DFT results

* MoSi2 (I4/mmm), cleavage through a sheet of Al on Mo sites in the (001) plane, C11b structure, 2.44 Al per nm² or 1 per 4 primitive cells of the plane, neutral cell, cut between atomic planes 1.33 Å apart, with Si outermost on both sides, with Al on the relaxed surface after cleaving: DFT (r2SCAN) Bader charge of Al 1.74 e, shortest Al-Si distance 2.669 Å, height of Al above the outermost host atom -1.30 Å
* step Ru(acac)2(CO)2* → Ru(acac)(CO)2* + acac* on an Ru(0001) slab carrying 3.8 preadsorbed NH per nm², 1.59 nm² cell, acac: acetylacetonate: RPBE//rev-vdW-DF2 (remark: any barrier to entering the layer is left out; DFT didn't follow the whole path) energy of the transition state relative to the gas-phase reactant 1.94 eV